Simulation summary

compound	system	theory	remark	forward activation energy from the local minimum immediately preceding the transition state [eV]	reverse reaction barrier, Eb,rev, from the minimum reached by downhill relaxation from the TS to the product side [eV]
reaction SiBr3N(CH3)2* → SiBr2N(CH3)2* + Br* on C54-TiSi2(111)	-	non-spin-polarized r²SCAN+rVV10//rev-vdW-DF2	the same calculation in rev-vdW-DF2 missed its lab check; these minima needn't be the lowest	0.610	1.041
reaction Al(Me-amd)(CH3)* → Al(Me-amd)* + CH3* on θ-CuAl2(001)	Me-amd: N,N'-dimethylacetamidinate	non-spin-polarized r²SCAN+rVV10//rev-vdW-DF2 in VASP	the same calculation in rev-vdW-DF2 missed its lab check; these minima needn't be the lowest	0.514	0.063